DFT results

orthorhombic AlLa₄Sn₈ (Pmm2) was studied in DFT-r2SCAN, where its PDOS(EF) of lanthanum 5d orbitals per eV per atom of La equals 0.40, its PDOS(EF) of lanthanum 4f orbitals per eV per atom of La equals 0.077, its PDOS(EF) of aluminum 3p orbitals per eV per atom of Al equals 0.13, its PDOS(EF) of tin 5s orbitals per eV per atom of Sn equals 0.031 and its PDOS(EF) of tin 5p orbitals per eV per atom of Sn equals 0.24.
Within DFT-r2SCAN, Mo3Rh2Pt2 (P-1) is found to have a mean Mo Bader volume of 13.3 Å³, a mean Rh Bader volume of 14.9 Å³ and a mean Pt Bader volume of 17.0 Å³.
Within r2SCAN+U+rVV10, orthorhombic Cl₅K₂LiMn (Cmc2₁) is found to have a first-neighbor distance r(Li–Cl) of 2.24 Å, a first-neighbor distance r(Mn–Cl) of 2.43 Å and a first-neighbor distance r(K–Cl) of 3.03 Å.
hexagonal Al₃PtU₂ (P6₃/mmc) was studied in DFT-r2SCAN, where its mean U Bader volume equals 22.5 Å³, its mean Pt Bader volume equals 29.9 Å³ and its mean Al Bader volume equals 12.3 Å³.
tetragonal HfRh₃Sc₂ (P4/mmm) was studied in DFT-r2SCAN, where its intraband plasma frequency equals 5.09 eV, its root-mean-square Fermi velocity equals 4.95 ×10⁵ m/s, its ρ0 × λ equals 10.4 ×10⁻¹⁶ Ω m², its minimum plasma frequency equals 5.05 eV, its maximum plasma frequency equals 5.16 eV and its ρ0λ along the best axis equals 10.1 ×10⁻¹⁶ Ω m².
Within DFT-r2SCAN, hexagonal Al₄GaW (P6₃22) is found to have an incompressibility of 138 GPa.
rhombohedral CsMnN₃O₆ (R3) was studied in DFT-HSE06, where its largest magnitude of the magnetisation integrated over one Mn-centred atomic sphere equals 4.39 Bohr magnetons.
Within DFT-r2SCAN, hexagonal CuHoIn (P-62m) is found to have a real part of the relative permittivity at 633 nm of -0.57 and an ε2 at 633 nm of 16.